phonons alone in r2SCAN, at 300 K run on SiB4As3 [I-42m, tetragonal], spin-orbit: if heavy finished: ρ_ph(300 K) from r2SCAN with any SOC correction = 12.35 uOhm cm, electron mean free path λ at 300 K (r2SCAN, with any SOC correction) = 15.0 nm
phonons alone in r2SCAN, at 300 K run on Zr2BeSi2As2 [P-4m2, tetragonal], spin-orbit: if heavy finished: ρ_ph(300 K) from r2SCAN with any SOC correction = 20.95 uOhm cm, electron mean free path λ at 300 K (r2SCAN, with any SOC correction) = 26.8 nm
the Boltzmann equation for a metal (on r2SCAN's electron-phonon coupling, with PBEsol's spin-orbit correction) run on YTh2H6 [Immm, orthorhombic], spin-orbit: if heavy finished: ρ_ph(300 K) from r2SCAN with any SOC correction = 10.45 uOhm cm, electrical resistivity due to phonon scattering at 300 K in the direction of highest conductivity (r²SCAN plus any spin-orbit coupling correction) = 9.88 uOhm cm, resistivity anisotropy ρ_max/ρ_min (r2SCAN, with any spin-orbit correction) = 1.17, electron mean free path λ at 300 K (r2SCAN, with any SOC correction) = 23.4 nm, r2SCAN Drude scattering time τ of electrons at 300 K, including any SOC correction = 38.2 fs, r2SCAN square-wire resistivity ρ (w = 8 nm, T = 300 K, any SOC correction included) = 25.0 uOhm cm
the Boltzmann equation for a metal (on r2SCAN's electron-phonon coupling, with PBEsol's spin-orbit correction) run on ScTe3 [Cmcm, orthorhombic], spin-orbit: if heavy finished: ρ_ph(300 K) from r2SCAN with any SOC correction = 23.43 uOhm cm, lowest principal resistivity ρ_min at 300 K (phonon scattering only) = 14.72 uOhm cm, maximum-to-minimum directional resistivity ratio = 357.55, electron mean free path λ at 300 K (r2SCAN, with any SOC correction) = 8.7 nm, r2SCAN Drude scattering time τ of electrons at 300 K, including any SOC correction = 6.2 fs, r2SCAN square-wire resistivity ρ (w = 8 nm, T = 300 K, any SOC correction included) = 30.2 uOhm cm
the Boltzmann equation for a metal (on r2SCAN's electron-phonon coupling, with PBEsol's spin-orbit correction) run on Ta2Mo4C3N3 [P-62m, hexagonal], spin-orbit: if heavy finished: ρ_ph(300 K) from r2SCAN with any SOC correction = 14.41 uOhm cm, electrical resistivity due to phonon scattering at 300 K in the direction of highest conductivity (r²SCAN plus any spin-orbit coupling correction) = 14.09 uOhm cm, resistivity anisotropy ρ_max/ρ_min (r2SCAN, with any spin-orbit correction) = 1.03, electron mean free path λ at 300 K (r2SCAN, with any SOC correction) = 21.2 nm, r2SCAN Drude scattering time τ of electrons at 300 K, including any SOC correction = 39.8 fs, r2SCAN square-wire resistivity ρ (w = 8 nm, T = 300 K, any SOC correction included) = 25.0 uOhm cm
the Boltzmann equation for a metal (on r2SCAN's electron-phonon coupling, with PBEsol's spin-orbit correction) run on HfZrAl6 [P4/mmm], spin-orbit: if heavy finished: ρ_ph(300 K) from r2SCAN with any SOC correction = 10.99 uOhm cm, electrical resistivity due to phonon scattering at 300 K in the direction of highest conductivity (r²SCAN plus any spin-orbit coupling correction) = 10.45 uOhm cm, resistivity anisotropy ρ_max/ρ_min (r2SCAN, with any spin-orbit correction) = 1.17, electron mean free path λ at 300 K (r2SCAN, with any SOC correction) = 15.4 nm, r2SCAN Drude scattering time τ of electrons at 300 K, including any SOC correction = 19.8 fs, r2SCAN square-wire resistivity ρ (w = 8 nm, T = 300 K, any SOC correction included) = 31.2 uOhm cm
phonons alone in r2SCAN, at 300 K run on NiCo2S4 [Fd-3m], spin-orbit: if heavy finished: ρ_ph(300 K) from r2SCAN with any SOC correction = 45.31 uOhm cm, electron mean free path λ at 300 K (r2SCAN, with any SOC correction) = 6.0 nm
the Boltzmann equation for a metal (on r2SCAN's electron-phonon coupling, with PBEsol's spin-orbit correction) run on Pd3TeSe3 [R3m, rhombohedral], spin-orbit: if heavy finished: ρ_ph(300 K) from r2SCAN with any SOC correction = 23.74 uOhm cm, electrical resistivity due to phonon scattering at 300 K in the direction of highest conductivity (r²SCAN plus any spin-orbit coupling correction) = 18.74 uOhm cm, resistivity anisotropy ρ_max/ρ_min (r2SCAN, with any spin-orbit correction) = 2.71, electron mean free path λ at 300 K (r2SCAN, with any SOC correction) = 7.5 nm, r2SCAN Drude scattering time τ of electrons at 300 K, including any SOC correction = 10.8 fs, r2SCAN square-wire resistivity ρ (w = 8 nm, T = 300 K, any SOC correction included) = 33.6 uOhm cm
phonons alone in r2SCAN, at 300 K run on La2Zn5Si3 [P4mm], spin-orbit: if heavy finished: ρ_ph(300 K) from r2SCAN with any SOC correction = 30.75 uOhm cm, electron mean free path λ at 300 K (r2SCAN, with any SOC correction) = 12.0 nm
phonons alone in r2SCAN, at 300 K run on YGeSi [Cmcm], spin-orbit: if heavy finished: ρ_ph(300 K) from r2SCAN with any SOC correction = 29.57 uOhm cm, electron mean free path λ at 300 K (r2SCAN, with any SOC correction) = 4.9 nm
phonons alone in r2SCAN, at 300 K run on Na4Ca2LaN2 [P-3m1], spin-orbit: if heavy finished: ρ_ph(300 K) from r2SCAN with any SOC correction = 7.18 uOhm cm, electron mean free path λ at 300 K (r2SCAN, with any SOC correction) = 32.2 nm
the Boltzmann equation for a metal (on r2SCAN's electron-phonon coupling, with PBEsol's spin-orbit correction) run on TaMo3 [Imma, orthorhombic], spin-orbit: if heavy finished: ρ_ph(300 K) from r2SCAN with any SOC correction = 5.62 uOhm cm, electrical resistivity due to phonon scattering at 300 K in the direction of highest conductivity (r²SCAN plus any spin-orbit coupling correction) = 4.53 uOhm cm, resistivity anisotropy ρ_max/ρ_min (r2SCAN, with any spin-orbit correction) = 1.91, electron mean free path λ at 300 K (r2SCAN, with any SOC correction) = 20.4 nm, r2SCAN Drude scattering time τ of electrons at 300 K, including any SOC correction = 22.1 fs, r2SCAN square-wire resistivity ρ (w = 8 nm, T = 300 K, any SOC correction included) = 14.5 uOhm cm